Q: What does the study of a defect (r²SCAN, against HSE06's band edges) give for a Sb dopant on a Sn site (Sb_Sn) in Ti₇Sn₃O₂₀ [Cmmm, No. 65]?
A: The mid-gap defect formation energy in the most favourable chemical-potential limit is -1.20 eV.

Task: estimate the DFT-HSE06 result for LaAg₃S₃ [R-3, No. 148] (carriers: electrons).
Answer: HSE06 minimum same-k energy spacing from the lowest conduction band to the next near the conduction band minimum (up to 5 eV) 1.38 eV

Q: What does DFT-r2SCAN give for Mg₃₆FeIr₁₇ [P4/mmm, No. 123] (without spin polarization)?
A: The volumetric mass density is 7.83 g cm⁻³, the cohesive energy of the solid is 3.77 eV atom⁻¹ and the DOS at the Fermi level is 0.33 per eV per atom.

Task: estimate the DFT-HSE06 result for Ba₂CrNbO₆ [P6₃/mmc, No. 194].
Answer: computed band gap Eg 3.19 eV

Q: What does HSEsol give for CdZn7Sn8As16 [I-4]?
A: The volumetric mass density is 5.63 g cm⁻³ and the decomposition energy (negative if stable) is 3 meV/atom.

Task: estimate the HSE06+D3 result for BeAl₂SiN₄ [Pc, No. 7].
Answer: computed band gap Eg 6.42 eV

Task: estimate the the study of doping limits (r²SCAN+rVV10, against HSE06's band edges) result for Sn2SeBr2 [R-3m].
Answer: depth of the n-type pinning level below the bottom of the conduction band 0.66 eV

Task: estimate the DFT-HSE06 result for CaIn2P2 [P63/mmc].
Answer: computed band gap Eg 1.12 eV

Task: estimate the DFT-r2SCAN result for the (105) surface plane of Ta₂Mo [I4/mmm, No. 139].
Answer: specific surface energy 2.94 J/m^2

Q: What does DFT-r2SCAN give for AgUF₆ [P4₂/mcm, No. 132] (remark: the magnetic order is undecided)?
A: The maximum on-site magnetic moment is 0.89 μB, the magnetization is 0.00 T and the lowest energy among non-FM spin configurations, referenced to FM is 0.0 meV per magnetic atom.

Q: What does DFT-r2SCAN give for TiO(SO₄) [C2/c, No. 15]?
A: The self-trapped hole (STH) level above Ev is 2.39 eV and the self-trapped hole (STH) binding energy is 1.03 eV.

Task: estimate the r²SCAN, against HSE06's band edges result for interstitial Be (Beᵢ) in monoclinic Cu₂GeS₃.
Answer: donor CTL below the CB minimum 0.47 eV and energy separation between the deepest defect level and the nearest band edge 0.53 eV

Q: What does DFT-r2SCAN give for a neutral Mg vacancy (V_Mg) in Mg₂Ag₅Sn [P4/mmm, No. 123]?
A: The change in total cell magnetization due to one vacancy is 0.00 μB.

Q: What does r²SCANh give for Cu₈Cd₃Sn₄MoTe₈Se₈ [Imm2, No. 44]?
A: The maximum on-site magnetic moment is 1.13 μB and the magnetization is 0.02 T.

Q: What does DFT-r2SCAN give for Rb₂ZnTe₂ [Ibam, No. 72]?
A: The lowest formation energy of an AB + BA antisite defect pair is 2.34 eV.

Q: What does DFT-r2SCAN give for the (110) surface of Nb3Mo [Fm-3m]?
A: The workfunction is 4.51 eV.